Within HSE06 hybrid DFT, ZrNi5 (space group Cmmm) is found to have a lowest optical phonon frequency at Γ (imaginary shown as negative) of 133.9 1/cm. AuSr2Sb (space group Fm-3m, #225) was studied in PBEsol+D3, where its calculated band-gap energy equals 0.5 eV. NiIrLa2 (space group R3m, #160) was studied in rVV10, where its volume per atom equals 28 Å³/atom. Within HSE06 hybrid DFT, Ba3SrC8 (space group C2) (+5.4% shear strain between [100] and [010]) is found to have a lowest optical phonon frequency at Γ (imaginary shown as negative) of 41.93 1/cm. Within SevenNet-0 (machine-learned potential), BiZn2SbO6 (space group R-3, #148) (remark: without LO-TO splitting) is found to have a top zone-centre optical mode of 612 1/cm. Within PET-OMat-S (machine-learned potential), HgAg2SiS4 (space group I-42m, #121) is found to have a lowest optical phonon frequency at Γ (imaginary shown as negative) of 30.96 1/cm. Pt2AgAu5 (space group I4/mmm) was studied in EAM (force field) (remark: without LO-TO splitting), where its top zone-centre optical mode equals 168 1/cm. Al2AgRu3Ti2 (space group P4/mmm, #123) was studied in PET-OMAD-S (machine-learned potential), where its bulk elastic modulus equals 174 GPa. antiperovskite Co3ZnN was studied in PBEsol+DMFT, where its calculated band-gap energy equals 0.0 eV. W2C (space group I4/mcm, #140) was studied in HSE12s, where its lowest optical phonon frequency at Γ (imaginary shown as negative) equals 109.7 1/cm. ordered CdSe0.25Te0.75 (space group Pm, #6) was studied in vdW-DF3-opt1, where its calculated band-gap energy equals 0.3 eV. epsilon-Co3N (uniaxial ε_[0001] = +1.5%, ε⊥ = 0) was studied in MACE-MPA-0 (machine-learned potential), where its E(ε) − E(0) equals 1.898 meV per atom and its σ_uniaxial (tensile > 0) equals 4.228 GPa. MgZnO2 (space group P-4m2) (+2% uniaxial strain along [001]) was studied in rigid-ion Morse (force field), where its volume per atom equals 12 Å³/atom. InGa3TiSb5 (space group R3m) (on the lattice of InGa3AlSb5) was studied in HISS (remark: doubtful: the run may have ended in a false, metastable or unconverged electronic or spin state), where its calculated band-gap energy equals 0.0 eV. Within DFT (PBEsol), Hf3Si2 (space group P4/mbm, #127) (under biaxial strain of -1% in the (001) plane) (remark: without LO-TO splitting) is found to have a top zone-centre optical mode of 435 1/cm. Within PBEsol+D3(BJ), Mg2ZnCdO4 (space group I-4) (remark: doubtful: it includes the strain energy of another functional's geometry) is found to have a formation energy from the elements of -1.9 eV/atom.